Calculated properties

hexagonal SrPt5 in P6/mmm, r2SCAN structure by HSE06 => product of bulk resistivity and electron mean free path for current along a, with constant mean free path 15.4 ×10⁻¹⁶ Ω m², ρ₀λ product along c (constant mean free path approximation) 9.15 ×10⁻¹⁶ Ω m², resistivity × mean free path (constant MFP, based on direction-averaged conductivity) 12.5 ×10⁻¹⁶ Ω m²
reaction H2O + SiHBr(SiH3)2 → HBr + SiH(OH)(SiH3)2 in aqueous solution, undissociated molecules at 1 mol/L in pure water, no explicit solvent by r2SCAN-D4/SMD//B3LYP-D4 (remark: checked against only a few measurements) => change in Gibbs energy on reaction at 25 °C 17.7 kJ/mol
interstitial H atom in the vicinity of the a-HfO2/a-In3GaZn2O8 interface, 3.0 Å into the amorphous In3GaZn2O8 from interface 1, bonded to 1 O at charge +1, bonded to 1 Ga + 1 In at charge -1 by TASK (remark: one site in one model; one charge is only metastable; the glass itself may hold the carrier; the same calculation in HSE06 missed its lab check) => (+1/-1) charge transition level above the VBM of amorphous In3GaZn2O8 2.28 eV
a free-standing (-101) film of 8 cation layers cut from monoclinic (P21/c) HfO2, with 1 HCl taken up on each face per 35 Å² cell by LDA on r2SCAN+rVV10 geometries (remark: not checked against measurements) => specific surface energy (mean of both faces, relative to the crystal and free HCl at 0 K) 0.6 J/m^2, ΔE vs. bulk m-phase (P21/c) and free HCl at 0 K 164.4 meV per cation, binding energy per adsorbed HCl relative to the pristine film (negative for favorable binding) -2.395 eV
anatase TiO2 with 1 Ca for Ti and 1 O vacancy in 16 formula units, lowest arrangement found, stress-free, space group Pm, the ideal anatase cell's axes a ≤ b by LDA (remark: the same calculation in PBEsol on the r2SCAN+rVV10 structure missed its lab check; functionals give different space groups) => optical dielectric constant along the a axis 6.18, b-axis optical permittivity 6.47, optical dielectric constant along the c axis 5.89
indium gallium oxide (amorphous, 1 In per 1 Ga), O atom (bonded to 1 In and 2 Ga; 3.70 Å from the defect) at interstitial H (charge +1; as a hydroxyl; nearest metals In at 2.7 Å, In at 2.7 Å, In at 2.9 Å, Ga at 2.9 Å and In at 3.0 Å) by HSE06 on r2SCAN geometries (remark: such values missed their lab check; a learned potential made the glass) => C_Q(¹⁷O) 6.56 MHz
tetragonal tantalum arsenide (TaAs) in I41md, free-standing [100] NW (diameter 0.62 nm), 6 atoms per repeat, as Ta3As3, 300 K, current along the wire by PBEsol on rescaled r2SCAN geometries (remark: not checked against measurements) => ballistic conductance at E − EF = -0.2 eV 4.99 G₀, ballistic conductance at E − EF = -0.1 eV 4.99 G₀, ballistic conductance at E − EF = +0.1 eV 4.98 G₀, ballistic conductance at E − EF = +0.2 eV 4.59 G₀
ZrO2 in the polar orthorhombic Pca2_1 structure with La replacing 6.25% and Ce replacing 3.12% of the cations, charge-balanced by vacancies on 1.56% of the O sites, stress-free, one quasi-random Zr29La2CeO63 cell by LDA (remark: not checked against measurements) => unit-cell edge length a 5.239 Å, b-axis lattice constant 5.054 Å, unit-cell parameter c 5.099 Å
oxygen vacancy in amorphous indium–gallium–zinc oxide (In:Ga:Zn atomic ratio 1:1:4), Fermi level at the conduction band minimum, against ½O2 by DD-PBE0 (remark: a learned potential made the glass; not checked against measurements; some of its traps are shallow in r2SCAN, and may ionise in a larger cell) => site-to-site standard deviation of the formation energy in charge state 0 0.36 eV
2H-molybdenum disulfide, N atom occupying a S lattice site, 2H polytype, at the measured lattice, charge 0, C3v symmetry, local vibrational mode: the highest of 3 by PBEsol => mode frequency (harmonic) 584 cm-1
reaction TiI4(g) + 10/3 SiH3CH3(g) → TiSi2(s) + 4/3 SiI3CH3(g) + 4 H2(g) + 2 CH4(g) by ωB97M(2) with measured sublimation enthalpies and rev-vdW-DF2's formation energy of the solid (remark: the same calculation in ωB97M-V missed its lab check) => reaction enthalpy at 298 K -1.19 eV
Al(CH3)I2 on the γ-TiAl(110) surface terminated by Al by detailed balance with unit sticking on optB88-vdW//rev-vdW-DF2 (remark: the same calculation in rev-vdW-DF2 missed its lab check on binding energies; some starts fell apart, so it may be short-lived) => desorption rate constant at 200 °C, log10(k/s⁻¹) -2.0, desorption rate constant at 300 °C, log10(k/s⁻¹) 1.3, desorption rate constant at 400 °C, log10(k/s⁻¹) 3.7
rhombohedral barium titanate in R3m, Ar interstitial by DD-RSH-CAM (remark: the carriers may be the host's own; a lower state may be missing; a charge may not be stable; this method missed its lab check) => maximum stable charge state 4 e
gaseous RhOI⁻, quartet, anion of: iodooxorhodium by ωB97X-D3(BJ) => zero-point energy 0.075 eV
zinc-blende GaAs in F-43m, interstitial P, charge +1, no free-carrier scattering, 1e20 defects/cm³ by r2SCAN + T-matrix and Boltzmann transport (remark: this method missed its lab check on dopants that give free carriers; the defect's scattering is probably a little low) => average rate of phonon scattering by defects at 0.5 THz 0.44 ns⁻¹, average rate of phonon scattering by defects at 1 THz 21 ns⁻¹, average rate of phonon scattering by defects at 1.5 THz 87 ns⁻¹, average rate of phonon scattering by defects at 2 THz 78 ns⁻¹, average rate of phonon scattering by defects at 3 THz 69 ns⁻¹, average rate of phonon scattering by defects at 4 THz 50 ns⁻¹
RuAl in Pm-3m, Cu on Ru's site by LAK + defect scattering theory (remark: not checked against measurements) => specific residual resistivity (dilute limit) 3.56 μΩ cm per at.%
H_i in a-InGaZnO4 (quench rate 270 K/ps), 168-atom sample no. 7, Fermi level at the conduction band minimum, against ½H2 by HSE06 (remark: a learned potential made the glass; not checked against measurements) => defect formation energy at the lowest-energy site, q = +1 -1.07 eV, formation energy at the most stable site in charge state -1 (hydride only at charge -1) 0.66 eV
indium zinc oxide (amorphous, 1 In per 5 Zn), O atom (neighbours Zn at 2.00 Å (which has 4 O), Zn at 2.04 Å (4 O), Zn at 2.16 Å (4 O), In at 2.19 Å (5 O); 2.37 Å from the defect) at interstitial H (charge 0; as H on metal; nearest metals Zn at 1.6 Å, Zn at 1.8 Å, In at 2.7 Å, Zn at 2.9 Å and Zn at 2.9 Å) by LAK on r2SCAN geometries (remark: a learned potential made the glass; the structure isn't a minimum in HSE06; this form is never the stable one in HSE06) => s-projected atomic spin population (PAW sphere) 0.005 electrons, p contribution to the atom's net spin in its projector augmented-wave (PAW) sphere 0.116 electrons
gaseous Mn(MeCp)(CO), name: carbonyl(methylcyclopentadienyl)manganese by PBE0-D3(BJ)//ωB97X-D3(BJ) => AIE 6.10 eV
EtCp-covered IrAl(110) with Al/Ir termination, 1.79 nm² cell by r2SCAN+rVV10//rev-vdW-DF2 (remark: not checked against measurements) => ΔEf per adsorbate at 0.6 nm^-2 vs. CH4(g) and H2(g), mean 6.36 eV, ΔEf per adsorbate at 1.1 nm^-2 vs. CH4(g) and H2(g), mean 6.36 eV, ΔEf per adsorbate at 1.7 nm^-2 vs. CH4(g) and H2(g), mean 6.46 eV, ΔEf per adsorbate at 2.2 nm^-2 vs. CH4(g) and H2(g), mean 6.52 eV, ΔEf per adsorbate at 2.8 nm^-2 vs. CH4(g) and H2(g), mean 6.72 eV, ΔEf per adsorbate at 3.9 nm^-2 vs. CH4(g) and H2(g), mean 6.97 eV
one nickel atom incorporated in MnP-type RhSi at the silicon lattice site 2.6 Å below the (011) surface terminated by silicon, axes b < a < c by rev-vdW-DF2 => height h of Ni above the top atoms of the bare surface -2.48 Å, Δr(Ni) relative to the lattice site 0.23 Å, closest nickel–silicon contact distance 2.42 Å, closest nickel–rhodium contact distance 2.47 Å, q_Bader(Ni) -0.05 e, greatest distance moved by a host atom 0.31 Å
cubic Al2La in Fd-3m, Al_La–V_La defect complex by RPBE (remark: not checked against measurements) => association energy (La vacancy and Al on La's site, energy cost of separating the pair) -0.01 eV
gas-phase EI fragmentation pathway In(OH)2 + e⁻ → [In(OH)]⁺ + OH + 2e⁻ by B2GP-PLYP-D3(BJ)//ωB97X-D3(BJ) (remark: not checked against measurements) => thermodynamic threshold energy at 0 K 10.81 eV
ZnEt2 adsorbed on bare Rh(111), coverage 1.01 per nm², reacted: split into ZnC2H5 (on Rh) and C2H5 (on Rh), 1 Zn-C bond opened by vdW-DF2 (remark: the same calculation in r2SCAN+rVV10 missed its lab check) => E_ads for reactive adsorption from the gas phase (negative if exothermic) -1.67 eV
amorphous In-Ga-Zn-O (In:Ga:Zn = 1:1:2), O atom (of a hydroxyl; neighbours Ga at 1.90 Å (which has 4 O), Zn at 2.07 Å (5 O); H at 0.978 Å; 0.98 Å from the defect) at interstitial H (charge +1; as a hydroxyl; nearest metals Ga at 2.4 Å, Zn at 2.6 Å, Zn at 2.8 Å, Ga at 2.8 Å and In at 3.0 Å) by r2SCAN ΔSCF (remark: a learned potential made the glass; without the cell's charged background, about 0.2 eV higher per unit of positive charge) => O 1s core-level shift (CLS) from the mean O binding energy in the pristine film 1.99 eV
rutile tin dioxide, Mn atom occupying a Sn lattice site, in its lowest form at each charge by HSE06 (remark: not checked against measurements) => charge-state +1 relaxation volume, Fermi level pinned to the valence band edge -7.4 Å³, relaxation volume at charge +1, Fermi level at the bottom of the conduction band 1.4 Å³
decomposition of adsorbed MoO2(HCl)(NH2)Cl to adsorbed MoO2(NH2)Cl and HCl over the Mo/N-terminated (001) surface of β-Mo2N by rev-vdW-DF2 (remark: this method puts whole depositions too far uphill) => reaction energy E_rxn, non-interacting separate adsorbates -0.13 eV
RuOF(a) → RuO(a) + F(a) on the Ru(0001) surface with a preadsorbed iodine density of 5.9 atoms/nm², 1.02 nm² cell by optB88-vdW//rev-vdW-DF2 (remark: this method puts whole depositions too far uphill) => reaction energy E_rxn, non-interacting separate adsorbates -0.37 eV
SiH4 adsorbed on bare amorphous Al2O3, coverage 0.90 per nm², intact by ωB97M-V//r2SCAN+rVV10 (remark: not checked against measurements; one small patch, and a learned potential made the glass; at best metastable, as a reacted form is lower in r2SCAN+rVV10) => energy of adsorption, negative when adsorption is favorable -0.41 eV
CF3/Cu(111) adsorption system by optB88-vdW//rev-vdW-DF2 (remark: the same calculation in rev-vdW-DF2 missed its lab check) => E_form (ref. HF(g), CH4(g), H2(g)) 2.64 eV
amorphous In-Ga-Zn-O (In:Ga:Zn = 1:3:2), Ga atom (bonded to 4 O at 1.83 to 1.91 Å), defect-free, quenched sample 7 by HSE06 on r2SCAN geometries (remark: such values missed their lab check; a learned potential made the glass) => ⁷¹Ga quadrupolar coupling constant C_Q -14.3 MHz
reaction BH3(thf)(g) + e⁻ → BH2(thf)(g) + H⁻(g), thf: tetrahydrofuran by PBE0-D3(BJ)//ωB97X-D3(BJ) (remark: not checked against measurements) => thermodynamic threshold energy at 0 K 3.55 eV